corundum (alumina), pair made of F incorporated on the O sublattice and Ge incorporated on the Al sublattice (F_O–Ge_Al), charge +1, spin 1/2, about C1 symmetry, nucleus: Ge with 5 O at 1.88 to 2.13 Å, part of the defect and with the most spin by HSE06 (remark: this charge is never the stable one; the isotropic part lacks core polarization) => isotropic ⁷³Ge hyperfine coupling a -1261 MHz, axial ⁷³Ge hyperfine coupling b (A∥ = a + 2b) -12.3 MHz
vanadium disilicide (VSi2) (P6_222, no. 180), interstitial N (N_i) diffusion, highest saddle point along the three-dimensional migration path, N adjacent to 3 Si and 1 V by r2SCAN => shortest N-Si distance 1.81 Å, shortest N-V distance 1.84 Å, distance of N from the nearest ideal V site 1.53 Å, length of N's hop 1.56 Å
wurtzite GaN (P63mc), Os on Ga's site, charge +3, spin 1, about C3v symmetry, nucleus: Ga with 4 N at 1.91 to 2.09 Å, 3.24 Å from the atom with the most spin, mean of 3 alike by PBEsol on HSE06 geometries (remark: the isotropic part lacks core polarization) => isotropic ⁶⁹Ga hyperfine coupling a 30.8 MHz, axial ⁶⁹Ga hyperfine coupling b (A∥ = a + 2b) 4.39 MHz
interstitial H near the interface of amorphous Al2O3 on bixbyite In2O3(001), 2.1 Å into the amorphous Al2O3 from interface 1, bonded to 1 O at charge +1, bonded to 1 Al at charge -1, Fermi level at the VBM of bixbyite In2O3, against H2 molecules by r2SCAN (remark: one site in one model; not checked against measurements) => formation energy (charge +1) -2.62 eV, formation energy (charge -1) 4.16 eV
MgZnO2 (Pmc21), Pd on Mg's site, an ordered alloy by r2SCAN (remark: the spin is unsure) => local moment on the Pd atom (charge 0, in its PAW sphere) 1.28 μB, local moment on the Pd atom (charge -1, in its PAW sphere) 0.67 μB
rhombohedral Bi2Se3 (R-3m), I on Se's site, on the 6c site with 3 Bi neighbours at a mean 2.85 Å, with the pure elements as reservoirs by HSE06 (remark: not checked against measurements) => formation energy with Fermi level in mid gap -0.10 eV, most stable charge with Fermi level in mid gap 1 e, formation energy with Fermi level at valence band top (charge +1) -0.52 eV
monoclinic zirconia, pair made of Cl incorporated on the O sublattice and F at an interstitial site (Cl_O–F_i), lowest-energy structure taken separately for each charge by HSE06 (remark: not checked against measurements) => change in formation energy at a hydrostatic volume change of -1.5% (charge +2, Fermi level at the valence band top) 310 meV, change in formation energy at a hydrostatic volume change of +1.5% (charge +2, Fermi level at the valence band top) -297 meV, change in formation energy at -2% biaxial strain in the (001) plane (charge +2, Fermi level at the valence band top) -49 meV, change in formation energy at +2% biaxial strain in the (001) plane (charge +2, Fermi level at the valence band top) -146 meV, change in formation energy at -1% strain under uniaxial stress along [100] (charge +2, Fermi level at the valence band top) 61 meV, change in formation energy at +1% strain under uniaxial stress along [100] (charge +2, Fermi level at the valence band top) -53 meV
amorphous In2O3, O atom (bonded to 4 In at 2.09 to 2.34 Å), defect-free, melt-quenched sample 7 by r2SCAN with semicore states (remark: such values missed their lab check; a learned potential made the glass) => quadrupole coupling C_Q of ¹⁷O -2.07 MHz
amorphous InGaZnO4, O atom (bonded to 2 In and 1 Zn; 2.93 Å from the defect) at interstitial H (charge -1; as H on metal; nearest metals Zn at 1.6 Å, In at 1.9 Å, Zn at 2.5 Å, Ga at 3.5 Å and Ga at 3.5 Å) by HSE06 on r2SCAN geometries (remark: such values missed their lab check; a learned potential made the glass; usually not the lowest form at this charge) => quadrupole coupling C_Q of ¹⁷O 5.36 MHz
Al(CH3)2–Cl bond-breaking step Al(CH3)2Cl* → Al(CH3)2* + Cl* on Al-terminated Al3Ta(110) with 3.6 N(CH3)2 nm⁻² preadsorbed, A = 1.4 nm² by r2SCAN+rVV10//rev-vdW-DF2 (remark: the same calculation in rev-vdW-DF2 missed its lab check on clean surfaces' barriers; the layer rearranges into a higher form than its reference, and a lower one may exist; the clean surface's value is doubtful) => energy of the transition state less that on the clean surface, both relative to the gas 0.81 eV
alpha-quartz SiO2 (P3221), Sn on Si's site next to a vacancy of Si, net spin 0 μB at charge 0 and 1 μB at charge -1 by r2SCAN (remark: a lower electronic state was found; the same atoms are lower as another defect; the carrier changes its orbital on the way; one vibration describes it poorly; from an extrapolated curve; such barriers missed their lab check, and real ones can be far lower) => classical capture barrier from the configuration-coordinate curves (electron capture at charge 0) 0.29 eV
In-Ga-O in the amorphous phase (In:Ga at. ratio 2:1), O atom (bonded to 3 In and 1 Ga; 3.24 Å from the defect) at interstitial H (charge -1; as a hydroxyl; nearest metals Ga at 2.3 Å, Ga at 2.4 Å, In at 2.6 Å, In at 2.8 Å and Ga at 3.0 Å) by r2SCAN (remark: such values missed their lab check; a learned potential made the glass; it may ionize in a larger cell; metals trap two of the electrons, and in HSE06 such forms are almost never as stable as charge +1; includes a lasting rearrangement of the glass) => quadrupole coupling C_Q of ¹⁷O -1.46 MHz, field-gradient asymmetry η 0.54
bare (0001) surface of θ-TaN ending in an Ta layer, ordered monolayer of the phosphonic acid C6H7O3P (R-PO(OH)2 → RPO3H* + ½ H2, R = phenyl) by r2SCAN+rVV10 on rev-vdW-DF2 geometries (remark: not checked against measurements; the uncoated surface has a lower, rebuilt form; a small difference, which magnifies errors; at one density or more, not every molecule is bonded to the surface; at one density or more, a ring has leant over, and binds through its carbons; at one density or more, a proton has passed between the heads, so the equation gives their average form; at one density or more, a packing that reacted further is lower, so the layer may not last) => reaction energy per added molecule (on going from 3.36 to 3.84 per nm², negative if favourable) -8.1 eV
gas-phase proton-transfer ligand exchange between VOCl3 and CH3CH(CH3)OH forming VO(CH3CH(CH3)O)Cl2 + HCl by r2SCAN-D4//ωB97X-D3(BJ) (remark: the same calculation in ωB97M-V missed its lab check on transition metals' reaction enthalpies) => reaction enthalpy at 298 K -30.5 kJ/mol
hafnium oxide (HfO2) (Pca2_1, no. 29), pair made of C incorporated on the O sublattice and Zr incorporated on the Hf sublattice (C_O–Zr_Hf), charge state +1, total spin 1/2, O site with CN = 4 (avg. O–Hf 2.18 Å), point group ≈ C1 by DD-PBE0 on HSE06 geometries (remark: the electron may be partly the host's own) => net spin on all the C atoms 0.64 electrons, net spin on all the Hf atoms 0.11 electrons, net spin on all the O atoms 0.25 electrons, net spin on all the Zr atoms 0.00 electrons
the reaction N2* → 2 N* on Mo/Si-terminated tetragonal MoSi2(110) by optB88-vdW//rev-vdW-DF2 (remark: the same calculation in rev-vdW-DF2 missed its lab check) => activation barrier from the adsorbed reactant 1.16 eV, energy of the transition state relative to the gas-phase reactant 0.16 eV
single interstitial Co atom in a-Nb2O5, defect charge +3, E_F at mid-gap, mean over cells (lowest-energy site in each) by r2SCAN+rVV10 on r2SCAN geometries (remark: not checked against measurements; a learned potential made the glass; the glass settled further in some cells) => solution energy (against bulk Co) -1.61 eV, solution energy (against a free Co atom) -6.51 eV
AlN(10-10) with NH2 singly capping each uppermost Al and H singly capping each uppermost N, 4.3 NH2 per nm² of which are substituted by Br, cell area 0.93 nm² by rev-vdW-DF2//r2SCAN+rVV10 => shift of the vacuum level from the unmodified surface (against the potential deep in the slab) 0.78 eV
amorphous Ga-Zn oxide (Ga:Zn = 5:1), O atom (neighbours Ga at 1.78 Å (which has 4 O), Ga at 1.79 Å (5 O); 2.93 Å from the defect) at an O vacancy (charge 0; the missing O was bonded to 3 Ga; nearest metals Ga at 1.4 Å, Ga at 1.5 Å, Ga at 2.1 Å, Ga at 3.2 Å and Ga at 3.3 Å), 1 eV broadening, energy scale calibrated to ZnO's measured peak by LAK with a full core hole on r2SCAN geometries (remark: not checked against measurements; a learned potential made the glass) => peak cross-section of the O K-edge absorption (1st of 3 peaks) 0.93 Mb, peak cross-section of the O K-edge absorption (2nd of 3 peaks) 0.77 Mb, peak cross-section of the O K-edge absorption (3rd of 3 peaks) 0.43 Mb
pentatitanium trisilicide (Ti5Si3) (P6_3/mcm, no. 193), Mn5Si3-type, (01-10)[2-1-10] shear, other stress components relaxed by RPBE (remark: not checked against measurements) => engineering shear strain at the peak stress 28 %
palladium silicide (Pd2Si) (P-62m, no. 189), tantalum impurity atoms dissolved, rich limits from the elemental reference phases or the onset of spontaneous vacancy formation, neglecting secondary compound phases by RPBE on r2SCAN geometries (remark: not checked against measurements) => equilibrium activation energy of diffusion as an interstitial, from its most stable site (Pd-rich) 3.75 eV, equilibrium activation energy of diffusion as an interstitial, from its most stable site (Si-rich) 3.32 eV
ZB gallium arsenide, Mo at an interstitial site (Mo_i), total spin moment of 1 μB in the +1 charge state and 0 μB in the 0 charge state by HISS + one-dimensional multiphonon theory with HSE06 coupling (remark: other routes probably dominate; such values missed their lab check badly, and real capture can be far faster) => direct multiphonon capture cross-section at 300 K (electron capture at charge +1) 4.3e-20 cm²
C (Fd-3m), Ir on C's site, net spin 1 μB at charge 0 and 0 μB at charge -1 by DD-r2SCAN (remark: such values missed their lab check) => vertical emission energy if radiative (electron capture at charge 0) 0.81 eV, vertical photoionization energy (electron release from charge -1) 1.29 eV, vertical emission energy if radiative (hole capture at charge -1) 4.29 eV, vertical photoionization energy (hole release from charge 0) 4.78 eV
In-Zn-O in the amorphous phase (In:Zn at. ratio 1:3), O atom (bonded to 2 In and 2 Zn; 2.56 Å from the defect) at an O vacancy holding one H (charge -1; as H on metal; the missing O was bonded to 1 In and 3 Zn; nearest metals In at 1.5 Å, Zn at 1.8 Å, Zn at 1.9 Å, Zn at 2.2 Å and In at 3.3 Å) by HSE06 on r2SCAN geometries (remark: such values missed their lab check; a learned potential made the glass; it may ionize in a larger cell; metals trap two of the electrons, and in HSE06 such forms are almost never as stable as charge +1) => quadrupole coupling C_Q of ¹⁷O -1.81 MHz